Formula, Space group, Functional, Photon-energy span of the optically clear window above the lowest-lying plasmon mode [eV], Spectral bandwidth of optical hyperbolicity [eV], "CIE 1976 a,b chroma", Lightness index L*, Colour coordinate a*, b*
Ca4ZrN3, R-3m, DFT-r2SCAN, 0.00, 0.98, 9, 50, 7, -5